Simulation summary

* Al3Rh4Mg in Cmmm, biaxially strained by +1.5% in the (001) plane: GGA-PBEsol mean density of states in a window of roughly ±0.2 eV centred on E_F 0.184 states/eV per atom, energy relative to the unstrained structure 6.301 meV atom⁻¹, half-trace of the in-plane stress tensor (compression negative) 5.140 GPa